DFT results

| Formula | Space group | Case | Theory | Remark | Highest Γ-point phonon frequency [cm^-1] |
|---|---|---|---|---|---|
| cubic ordered Cd₀.₇₅Zn₀.₂₅O | P4̄3m | -1% isotropic strain within the (110) plane | MACE-MPA-0+D3(BJ) (machine-learned potential) | without LO-TO splitting | 496 |